First-principles data

r2SCAN+U+rVV10 run on monoclinic K3NaV2Cl9 (C2/m) finished: electron effective mass along an axis tilted 19 degrees from [101] = 4.7 m_0, electron effective mass along the b axis = 33 m_0
r2SCAN meta-GGA run on rhombohedral Sc2RhZn16 (R3m) finished: colour parameter L* = 79, a* value = 2, b* = 0.00, chroma in the CIE L*a*b* colour space = 2